First-principles data

[PBEsol] Ni₂Cu₃ (C2/m, No. 12), +1% biaxial strain parallel to (001) (remark: doubtful): density of states within about 0.2 eV of the Fermi level = 0.761 states/eV per atom
[PBEsol] CoNiSn (P3m1): density of states within about 0.2 eV of the Fermi level = 0.879 states/eV per atom, spin polarisation near the Fermi level = -23.26 %, largest spin moment on one atom = 0.597 μB
[PBE] ZrW₃TiC₅ (R3m, No. 160), -2.4% biaxial strain parallel to (0001): density of states within about 0.2 eV of the Fermi level = 0.399 states/eV per atom
[rSCAN] NbW2Mo2 (Fmm2), +1.5% biaxial strain in the (001) plane: density of states within about 0.2 eV of the Fermi level = 0.454 states/eV per atom
[PBEsol] Ru₂NiSi₆ (I4/mmm, No. 139): density of states within about 0.2 eV of the Fermi level = 0.445 states/eV per atom, shear modulus (Hill average) = 38.46 GPa, Young's modulus (Hill average) = 107.6 GPa, elastic constant C11 = 197.8 GPa, elastic constant C12 = 152.9 GPa, elastic constant C13 = 170.0 GPa
[LDA] AlB2-type YB₂, uniaxial strain ε = +0.75% along [11̄00]: density of states within about 0.2 eV of the Fermi level = 0.323 states/eV per atom, mean Fermi velocity = 6.070 10⁵ m/s, energy relative to the unstrained cell = 0.658 meV/atom, uniaxial stress, positive in tension = 2.627 GPa
[PBEsol] MnReS4 (P2/m): density of states within about 0.2 eV of the Fermi level = 0.358 states/eV per atom, spin polarisation near the Fermi level = -15.27 %, largest spin moment on one atom = 0.928 μB
[PBE+D3] Sn₃As₅ (R3m, No. 160), under 1 GPa pressure (remark: doubtful): density of states within about 0.2 eV of the Fermi level = 0.295 states/eV per atom
[optB88-vdW] MnFe₃ (P4/mmm, No. 123), +2% biaxial strain parallel to (100): density of states within about 0.2 eV of the Fermi level = 1.026 states/eV per atom, mean Fermi velocity = 2.552 10⁵ m/s, spin polarisation near the Fermi level = 38.91 %, largest spin moment on one atom = 2.268 μB
[r²SCAN] TaNb₂Se₆, 2D sheet: density of states within about 0.2 eV of the Fermi level = 0.579 states/eV per atom
[rSCAN] rocksalt ZrN (Fm3̄m, No. 225), uniaxial strain ε = -1.6% along [001]: density of states within about 0.2 eV of the Fermi level = 0.314 states/eV per atom, mean Fermi velocity = 10.60 10⁵ m/s, energy relative to the unstrained cell = 5.435 meV/atom, uniaxial stress, positive in tension = -8.943 GPa
[PW91] Mo₂Nb₂CN₃ (P3m1, No. 156), constrained to the Mo₂Ru₂CN₃ lattice: density of states within about 0.2 eV of the Fermi level = 0.334 states/eV per atom